{"formula": "the reaction SiN* → N* + Si* on Ru(0001)", "xc": "r²SCAN+rVV10//rev-vdW-DF2", "remark": "not checked against measurements", "ΔE of reaction with adsorbates at infinite separation [eV]": -0.72}
{"formula": "surface reaction cyclo[C(CC)CHCH(O)CHCHCH](ads) → cyclo[C(CC)CCH(O)CHCHCH](ads) + H(ads) on Mo(111)", "xc": "optB88-vdW//rev-vdW-DF2", "remark": "not checked against measurements", "ΔE of reaction with adsorbates at infinite separation [eV]": -0.33}